At the r²SCAN level, the Li interstitial (Li_i) in rhombohedral TaSeS (space group #160) shows a Li binding energy (one added atom) of 2.03 eV, a voltage for inserting one lithium atom of 2.03 V, a relaxation volume Ω_rel of an interstitial lithium atom of 10.9 Å³ and a change in total magnetic moment of the cell on adding one Li atom of 0.00 μ_B.